Calculated properties

At the r2SCAN+rVV10 level, interstitial H in zinc-blende InAs (F-43m) shows a closest hydrogen–arsenic distance, charge state +1 of 1.53 Å.